Calculated properties

triclinic CuAg3Nb4O12 [#1]; SG4 (remark: doubtful: it includes the strain energy of another functional's geometry); enthalpy of mixing ΔH_mix from the P21/c end members CuNbO3 and AgNbO3: 16.14 meV/atom